DFT results

O4SiZn2-III, point defect V_Zn by r2SCAN with HSE06 band edges -> unpaired electrons (charge -1) 1, unpaired electrons (charge -2) 0.00